Calculated properties

When Cu₂CdSiSe₂Te₂ (Fmm2, #42) is calculated with r²SCANh, the calculated direct band gap is 1.129 eV.

When PbSnSe2 (P4/mmm) (-1.6% biaxial strain in the (001) plane) is calculated with DFT (r2SCAN), the out-of-plane strain ε⊥ for the (001) orientation is 0.329 %.

We ran hybrid DFT (HSE06) on CaHfPt₂Sn (I4̄m2, #119) (remark: without LO-TO splitting) and found that its highest Γ-point phonon frequency is 188 cm^-1.

We ran TASK on ordered In₀.₇₅Al₀.₂₅Sb₀.₇₅As₀.₂₅ (Cm, #8) and found that its effective mass of electrons is 0.06 mₑ.

When LuAlWO6 (P312) is calculated with PET-MAD-S 1.6 (machine-learned potential), the K0 is 169 GPa.

We ran DFT (PBEsol) on LiAg₂Al₃Te₆ (P31m, #157) and found that its volume is 26.2 Å³ per atom.

When B3 beryllium sulphide is calculated with DFT-LDA, the average ε∞ is 5.413, the n_avg (long-wavelength limit, mean over directions) is 2.326 and the birefringence n∥ − n⊥ relative to the optic axis is 0.000.

We ran RS-DDH on Ga₆AlN₇ (R3m, #160) and found that its calculated direct band gap is 3.466 eV.

We ran MVS on AgCuCdSnSeS3 (P1) (+1.5% biaxial strain in the (010) plane) and found that its calculated direct band gap is 0.747 eV.

We ran DFT (PBEsol) on In2Ga3N4Sb (R3m) and found that its volume is 16.0 Å³ per atom.

When YZrB4 (P6/mmm) is calculated with HSE12, the K0 is 211 GPa.

When ScInAlN₃ (P3̄m1, #164) is calculated with DFT-LDA, the ΔEf is -1.23 eV per atom.

When ordered Ga₀.₅Al₀.₅Bi (I4̄2d, #122) is calculated with DFT (PBEsol), the G_VRH is 21.44 GPa, the E_VRH is 55.05 GPa, the elastic constant C11 is 62.19 GPa, the elastic constant C12 is 32.56 GPa, the elastic constant C13 is 32.64 GPa and the elastic constant C33 is 62.12 GPa.

We ran DFT (PBEsol) on YIn₃N₄ (P4̄3m, #215) and found that its ΔEf is -0.35 eV per atom.

When Bi₂STeCl₂ (P3m1, #156) is calculated with DFT-LDA, the ΔEf is -0.69 eV per atom.

When Hf₃TaN (Pm3̄m, #221) is calculated with DFT (PBEsol), the Poisson's ratio (Voigt–Reuss–Hill average) is 0.259, the polycrystalline longitudinal sound velocity is 4.745 km s⁻¹, the speed of sound (shear waves, polycrystal) is 2.705 km s⁻¹ and the θD from the mean sound velocity is 347.5 K.

We ran PET-OMat-S (machine-learned potential) on Fe₆Co₄MnNi (C2/m, #12) and found that its lowest zone-centre optic mode frequency (negative when imaginary) is 88.28 cm^-1.

We ran DFT (PBEsol) on Mg₂ScPd (F4̄3m, #216) and found that its θD from the mean sound velocity is 307.1 K.

We ran DFT (r2SCAN) on CdZn3SSe3 (P3m1) (on the lattice of MgZn3SSe3) and found that its lowest zone-centre optic mode frequency (negative when imaginary) is 31.19 cm^-1, its average ε∞ is 6.137 and its n_avg (long-wavelength limit, mean over directions) is 2.477.

When BaVO₂ (R3̄m, #166) is calculated with hybrid DFT (HSE06) (remark: not the ground state), the ΔEf is -2.32 eV per atom.

When ordered Ba₀.₂₅Sr₀.₅Ca₀.₂₅S (P2/m, #10) is calculated with optB88-vdW, the directionally averaged hole effective mass (harmonic mean) is 0.523 mₑ.

We ran optB86b-vdW+SOC on MnFeSi₄ (P4/mmm, #123) and found that its N(E) within ~0.4 eV of EF is 0.539 states/eV per atom, its highest spin moment of any atom is 0.307 μ_B and its largest magnitude of the atomic orbital moment μL is 0.002 μ_B.

When lead zirconium oxide (PbZrO₃) (R3c, #161) is calculated with TASK, the calculated Eg is 4.52 eV.

We ran LDA+SOC on MnGaAl₂ (I4/mmm, #139) and found that its net magnetic moment μ is 0.45 μ_B/atom.